Simulation summary

crystal; case; theory; net spin on the atom (in its Voronoi cell) [electrons]
Si; Crᵢ–Al_Si, charge +1, spin 2, about Cs symmetry, nucleus: Si with 3 Si at 2.35 to 2.37 Å, 1 Al at 2.55 Å and 1 Cr at 2.65 Å, 2.65 Å from the atom with the most spin, mean of 2 alike; PBEsol on HSE06 geometries; 0.035